Compound & Symmetry & Theory & Remark & Mixing energy relative to LaPo and YPo in the Fm-3m structure [meV atom⁻¹] \\
\hline
LaY$_{3}$Po$_{4}$ & No. 221 & HISS & doubtful: the cell and its end members may not have kept one structure & 24.09 \\
LaYPo2 & P4/mmm & HSE06 hybrid DFT & doubtful: the cell and its end members may not have kept one structure & 27.57 \\